DFT results

Calculations on Ag₂SSe₃Y₂ (Cm) (at 4 GPa) with mBEEF yield a calculated smallest valence-to-conduction band gap at the same k-point of 2.213 eV.
With M06-2X, we obtain for K₂Se₅Sn₂Te (P1) a calculated smallest valence-to-conduction band gap at the same k-point of 4.468 eV.
Calculations on YSi2NbO8 (I-4m2) with DD-r2SCANH yield a calculated smallest valence-to-conduction band gap at the same k-point of 5.133 eV.
With DD-RSH-CAM, we obtain for Cs₂Pd₂RbS₄Tl (Cm) (+2.25% shear strain between [001] and [010]) a calculated smallest valence-to-conduction band gap at the same k-point of 2.813 eV.
Calculations on ClNaSeSr (R3m) with HSE06 yield a calculated smallest valence-to-conduction band gap at the same k-point of 3.666 eV.
With r2SCAN, we obtain for CdF₆Tl₂Zn (P4/mmm) a calculated smallest valence-to-conduction band gap at the same k-point of 4.413 eV.
Calculations on Ga₂In₂S₃Se (R3m) (+2% biaxial strain in the (0001) plane, other dimensions held) with rev-vdW-DF2 yield a calculated smallest valence-to-conduction band gap at the same k-point of 0.503 eV.
With WC, we obtain for RbBaAs (P63/mmc) a calculated smallest valence-to-conduction band gap at the same k-point of 0.640 eV.
With rev-vdW-DF2, we obtain for Ga5Al2P4As3 (R3m) a calculated smallest valence-to-conduction band gap at the same k-point of 1.067 eV.
Calculations on Ba3PbZr2O9 (P-3m1) with revPBE0 yield a calculated smallest valence-to-conduction band gap at the same k-point of 5.617 eV.
Calculations on As₃PSi₂Zn₂ (C2) (+1% biaxial strain in the (001) plane) with PBEsol yield a calculated smallest valence-to-conduction band gap at the same k-point of 1.054 eV.
With GLLB-SC, we obtain for Ba₅P₄ (Cmce) a calculated smallest valence-to-conduction band gap at the same k-point of 2.379 eV.